PBEsol gives MnNbSi2 (#4) a volume of 13.6 Å³/atom.
LDA predicts that MgPbSeTe (#160) has a volume of 26.6 Å³/atom.